DFT results

Ti$_2$NbZn [P4/mmm] by DFT (PBEsol) → density of states within about 0.4 eV of the Fermi level 1.020 states/eV per atom